1. Cu3Ni3C2 in R32: MGGAC D(E) averaged from about 0.2 eV below to about 0.2 eV above E_F 0.411 states/eV per atom
2. AgCuInGaSe4 in I-4, under biaxial strain of +3% in the (100) plane: SOGGA energy relative to the unstrained structure 7.296 meV per atom, average in-plane stress (tensile positive) 1.630 GPa